HSE06-D3(BJ)//r2SCAN+rVV10 with a CCSD(T) cluster correction run on α-cristobalite SiO2(101) with single silanols (one OH per surface Si) at 4.9 per nm², reaction O-MoCl3(OH)* + H2O → O-MoCl2(OH)2* + HCl (co-reactant's ligand exchange; following O-H* + MoCl5 → O-MoCl4* + HCl and then O-MoCl4* + H2O → O-MoCl3(OH)* + HCl; the grafted Mo is bonded to one O of the surface), surface cell area 1.63 nm² (remark: r2SCAN+rVV10 missed its lab check on barriers) finished: activation barrier from the adsorbed state = 1.06 eV, energy of the transition state above the separated reactants = 0.01 eV, barrier for the back reaction of the adsorbed products = 0.29 eV, overall barrier height, largest energy difference between any state and a later, higher one, counting desorption = 1.25 eV